wurtzite AlN in P63mc, Be on Al's site next to a vacancy of N, charge +1, spin 1/2, about Cs symmetry, nucleus: Al with 4 N at 1.88 to 1.91 Å, 3.11 Å from the atom with the most spin; PBEsol on HSE06 geometries; e²qQ/h of ²⁷Al: -2.62 MHz; Voronoi spin population of the atom: 0.006 electrons
alpha-aluminum oxide in #167, substitutional germanium impurity at the aluminum site next to a substitutional calcium impurity at the aluminum site, charge +1, spin 1/2, about C1 symmetry, nucleus: Al with 6 O at 1.80 to 2.18 Å, 2.18 Å from the atom with the most spin; HSE06; e²qQ/h of ²⁷Al: -6.83 MHz; EFG asymmetry (V_xx − V_yy)/V_zz: 0.82; Voronoi spin population of the atom: -0.007 electrons; net s-electron spin within the atom's projector augmented-wave sphere: -0.003 electrons; p contribution to the site's PAW-sphere spin magnetisation: -0.004 electrons; d-projected spin magnetization within the atom's PAW sphere: -0.001 electrons
HfSiO4 in I41/amd, Al on Si's site next to Si on Hf's site, charge 0, spin 1/2, about C1 symmetry, nucleus: Al with 4 O at 1.73 to 1.87 Å, part of the defect, 1.87 Å from the atom with the most spin; HSE06 (remark: a lower, rearranged state exists; the sign means little, as η is near 1); e²qQ/h of ²⁷Al: 7.84 MHz; EFG asymmetry (V_xx − V_yy)/V_zz: 0.90
wurtzite GaN in P63mc, Al on Ga's site next to Ca on Ga's site, charge 0, spin 1/2, about C1 symmetry, nucleus: Al with 4 N at 1.84 to 1.91 Å, part of the defect, 5.34 Å from the atom with the most spin; PBEsol on HSE06 geometries; e²qQ/h of ²⁷Al: -3.77 MHz; Voronoi spin population of the atom: 0.000 electrons
monoclinic hafnia, substitutional lanthanum impurity at the hafnium site next to a substitutional aluminum impurity at the hafnium site, charge -1, spin 1/2, about C1 symmetry, nucleus: Al with 6 O at 1.85 to 2.22 Å, part of the defect, 1.87 Å from the atom with the most spin; r2SCAN on HSE06 geometries (remark: this charge is never the stable one); e²qQ/h of ²⁷Al: -4.26 MHz; Voronoi spin population of the atom: -0.004 electrons
ordered Hf₀.₅Zr₀.₅O₂ in #7, substitutional yttrium impurity at the hafnium site next to a substitutional aluminum impurity at the hafnium site, polar orthorhombic phase, Hf and Zr in alternate (001) planes, charge -1, spin 1/2, about C1 symmetry, nucleus: Al with 6 O at 1.90 to 2.01 Å, part of the defect, 1.9 Å from the atom with the most spin; PBEsol on HSE06 geometries (remark: this charge is never the stable one); e²qQ/h of ²⁷Al: -4.39 MHz; Voronoi spin population of the atom: -0.007 electrons